Computed values

## clean 2×1-reconstructed Si(001) surface, band of the Si-H stretch of SiH2 bonded to two Si (2 modes per cell) at the reacting site after the step Si2H6(g) → Si2H5* + H* (at the two atoms of one dimer (bare Si and bare Si)), 2.4 nm² per periodic cell
r2SCAN+rVV10 results
remark: not checked against measurements; this method's intensities are noisy on Si and Ge, and weak ones by twofold or more; the product may have lower forms
infrared intensity (per cell, field normal to the surface): 9.2 km/mol

## OH-terminated α-cristobalite SiO2(101) with 4.9 single Si-OH groups per nm², band of the bend of OH bonded to Si (the 3rd highest in wavenumber of 3 such; 2 modes per cell) at the reacting site after the step Hf-O-H* + ZrCl4 → Hf-O-ZrCl3* + HCl (earlier: HfCl4 binds at O-H and loses Cl as HCl, then H2O replaces the grafted group's Cl with OH, releasing HCl (three times)), 1.6 nm² per periodic cell
r2SCAN+rVV10 results
remark: not checked against measurements; the product may have lower forms; less sure, as it couples to atoms that were held
infrared intensity (per cell, field normal to the surface): 81 km/mol